Q: What does PBEsol on HSE06 geometries give for C on Si's site next to Zn on Si's site in diamond cubic Si (Fd-3m) (charge -1, spin 1/2, about Cs symmetry, nucleus: Si with 3 Si at 2.34 to 2.36 Å and 1 Zn at 2.42 Å, 3.78 Å from the atom with the most spin)?
A: The net spin on the atom (in its Voronoi cell) is 0.011 electrons.